According to ωB97M-V//ωB97X-D3(BJ), the gas-phase dissociative electron attachment e⁻ + SnH3(OiPr) → SnH3⁻ + OiPr (remark: not checked against measurements) has a minimum energy thermochemically required for the reaction at 0 K of 1.44 eV.
According to r2SCAN, a Zn atom (bonded to 5 O at 1.90 to 2.40 Å) in amorphous Ga-Zn oxide (Ga:Zn = 1:2) (defect-free, quenched sample 1) (remark: such values missed their lab check; a learned potential made the glass) has a C_Q(⁶⁷Zn) of -22.3 MHz and an asymmetry parameter η of the electric field gradient tensor of 0.72.
According to r²SCAN + Boltzmann transport with a constant mean free path, CuLi$_2$P (space group No. 194) (r2SCAN-optimized geometry) (remark: this method missed its lab check; the bands' parts of the mean Hall coefficient nearly cancel, so unequal scattering could change even its sign; so anisotropic that a polycrystal's value can lie far from the mean) has an apparent carrier concentration from the magnitude of the mean Hall coefficient at 295 K of 1.40 ×10²² cm⁻³ and a μ$_H$/λ at 295 K (mean free path λ in nm) of 0.946 cm²/Vs.
According to DD-r²SCAN, an aluminum vacancy defect in aluminum nitride (lowest-energy configuration for each charge state) (remark: not checked against measurements) has an E(2−/3−) - E$_{VBM}$ of 3.45 eV, a dε(-2/-3)/dP, referenced to the VBM of 8 meV/GPa and a rate of change with pressure of E$_C$ − E$_T$ for the (-2/-3) level of 35 meV/GPa.
According to PBE0-D3(BJ)/SMD//B3LYP-D4 with no outer waters and a literature proton hydration energy, the deprotonation of [Co(C$_6$H$_5$N$_3$)(H$_2$O)$_5$]²⁺ in water to give [Co(C$_6$H$_4$N$_3$)(H$_2$O)$_5$]⁺ and H⁺ (ligand, in any protonation state: benzotriazole) (remark: the same calculation in ωB97M-V/SMD missed its lab check; the method's mean absolute error on like measurements is 4.1 log units) has a negative base-10 logarithm of the acid dissociation constant at 25 °C of 6.5.
At the DD-PBE0 level, interstitial O$_2$ in a-InGaZnO$_4$ (cooling rate 3 K/ps) (adjacent to a void, where the 0 charge state is a spin-triplet O$_2$ molecule with one O coordinated to In at 2.58 Å and the other to no cation) (remark: a learned potential made the glass; not checked against measurements, and a related check on crystals missed; one site in one model) shows an effective U of the defect of 0.29 eV.
According to r²SCAN+rVV10, a free-standing ($\bar{1}$11) slab of monoclinic (P21/c) Hf$_{0.5}$Zr$_{0.5}$O$_2$ with 6 cation layers (Hf and Zr in alternate planes, bare, doped with 2 Y for Hf and 1 O vacancy per 44 Å² cell, dopants in the outermost cation layer) (remark: not checked against measurements) has a ΔE$_{sol}$ (host + bixbyite Y$_2$O$_3$ → doped host + monoclinic HfO$_2$) of -0.374 eV per Y and a ΔE$_{vac}$(doped) − ΔE$_{vac}$(undoped) with ΔE$_{vac}$ taken as dopant-side face minus far face of -1.11 eV.
At the LAK on r²SCAN geometries level, an O atom (bonded to 4 In; 3.40 Å from the defect) at an O vacancy (charge 0; the missing O was bonded to 3 In; nearest metals In at 1.8 Å, In at 1.8 Å, In at 2.5 Å, In at 3.4 Å and In at 3.7 Å) in In$_2$O$_3$ with an amorphous structure (remark: such values missed their lab check; a learned potential made the glass) shows a C_Q (e²qQ/h) of ¹⁷O of 2.99 MHz.